Simulation summary

HfRh4Zn2Si (space group P4/mmm), Al substituting for Si, 1 in 4 / r2SCAN / ΔE_sub: -0.69 eV
orthorhombic In4Al3As4Sb3 (space group Imm2), neutral antimony-on-arsenic antisite (site 1 of 4), 28-atom cell, chemical potentials of the pure elements / PBEsol+D3 (remark: doubtful: it includes the strain energy of another functional's geometry) / defect formation energy: 0.39 eV
rhombohedral Sc4Ag2ZnAl (space group R-3m), neutral silver-on-aluminum antisite, calculated in a cell of 32 atoms / PBEsol / N(E) within ~0.4 eV of E_F: 0.941 states/eV per atom
La3RhAu, (110) film, thickness: approx. 12 Å, indexing: ordered cell, substitution: Y for outermost La / PBEsol / N(E) within ~0.2 eV of E_F: 1.081 states/eV per atom
triclinic TiMo3Se3Te5 (space group P1), neutral vacancy on the tellurium sublattice (site 1 of 5), 24-atom cell, chemical potentials of the pure elements / SOGGA11 (remark: doubtful: it includes the strain energy of another functional's geometry) / defect formation energy: 2.49 eV
Ti5Ni3 (space group P4/mmm), (110) surface, 6.3 Å film / HSE06 / work function: 3.84 eV
monoclinic Na3InP2O8 (space group C2/m), selenium on the oxygen site (site 3 of 3), substituted fraction x = 1/24 / optB86b-vdW / theoretical maximum gap around the Fermi energy: 3.063 eV / theoretical energy separation between the highest filled and lowest empty states: 3.063 eV
MoP (space group P3m1), Au substituting for Mo, 1 in 18 / PBEsol (remark: doubtful) / ΔE_sub: 3.58 eV
θ-alumina (space group C2/m), arsenic on the oxygen site (site 1 of 3), substituted fraction x = 1/36 / DD-RSH-CAM / theoretical energy separation between the highest filled and lowest empty states: 3.154 eV / total spin moment per cell: 1 μB / largest atomic spin magnetic moment: 0.357 μB
tetragonal RbLiSe (100) surface (space group P4/nmm), 6.8 Å thick film / SCAN / theoretical bandgap: 2.37 eV
rhombohedral Ti3Hf2C2N3 (space group R-3m) / r2SCAN / a: 3.118 Å / unit-cell parameter c: 37.99 Å
hexagonal tantalum diselenide (space group P-6m2), sodium on the tantalum site (site 3 of 3), substituted fraction x = 1/12 / BEEF-vdW / N(E) within ~0.4 eV of E_F: 0.586 states/eV per atom
orthorhombic CsRbPdS2 (space group Imm2) / PBEsol / electron effective mass: 1.03 m₀
orthorhombic Fe3Ni2 (100) surface (space group Pmna), 4.0 Å thick film / PBEsol+SOC / surface energy γ: 2.42 J/m2
SrMgNiGa (space group R3m), (11-20) surface, 4.2 Å film / MS-PBEl (remark: doubtful) / N(E) within ~0.2 eV of E_F: 0.853 states/eV per atom
Rb2PdCl3I (space group Amm2), (110) surface, 8.2 Å film / HSE06 / surface energy γ: 0.14 J/m2
trigonal Ta5NbC3 (space group P3m1), tungsten on the tantalum site (site 4 of 5), substituted fraction x = 1/20 / r2SCAN / N(E) within ~0.4 eV of E_F: 0.281 states/eV per atom
monoclinic PdSnSe3 (space group P21/m) / rVV10 / formation energy per atom: -0.30 eV atom⁻¹
monoclinic Mo2N3 (space group Cm), neutral interstitial carbon atom, nitrogen-rich, 30 atoms/cell / r2SCAN / defect formation energy: 3.21 eV
monoclinic CsTeSe3 (001) surface (space group P21/c), 13.1 Å thick film / v2-sregTM / theoretical minimum vertical band gap: 1.087 eV
tetragonal BaZnBiSb (100) surface (space group I4/mmm), 9.1 Å thick film / r2SCAN / work function: 3.64 eV
trigonal InGa3Al4Se8 (space group P3m1), lead on the gallium site (site 3 of 3), substituted fraction x = 1/9 / rVV10 / theoretical energy separation between the highest filled and lowest empty states: 0.000 eV
orthorhombic Cs2AlH3F2 (space group Amm2) / PBEsol / polycrystalline shear modulus in the Voigt-Reuss-Hill approximation: 14.31 GPa / E_VRH: 35.30 GPa / highest Γ-point phonon frequency of the simulation cell: 1484 1/cm / Cs2AlF5–Cs2AlH5 mixing energy (P4/mmm endmembers as reference): 24.17 meV/atom / Poisson's ratio (Hill): 0.234 / longitudinal wave speed c_L in a polycrystal: 3.428 km/s
rhombohedral CaTl2PbBr6 (space group R3) / LDA / theoretical bandgap: 3.23 eV
orthorhombic YSc2InN4 (space group Pmmm), neutral vacancy on the scandium sublattice, 32-atom cell, chemical potentials of the pure elements / r2SCAN / defect formation energy: 9.24 eV
Fe4ZnGa (space group C2/m), (100) surface, 10.5 Å film / PBEsol / work function: 4.10 eV
zircon-type scandium vanadate, iron on the vanadium site, Fe doping level: 12.5% / r2SCAN+rVV10 / total spin moment per cell: 3 μB / largest atomic spin magnetic moment: 2.148 μB
CuGa4Al (space group I4/mcm), neutral Al vacancy, 24-atom cell, from the pure elements / r2SCAN / defect formation energy: -0.01 eV
Mo3WO6 (space group R3) / r2SCAN / volume per atom: 10.5 Å³ per atom
monoclinic MgRuGa2 (010) surface (space group P21/c), 11.1 Å thick film / BEEF-vdW / work function: 4.69 eV
tetragonal LaCu2P2 (100) surface (space group I4/mmm), 7.7 Å thick film / HSE06 / N(E) within ~0.2 eV of E_F: 0.215 states/eV per atom
tetragonal Ta2Ru3IrAl2 (110) surface (space group P4mm), 10.8 Å thick film / PET-OMAD-S (machine-learned potential) / surface energy γ: 2.26 J/m2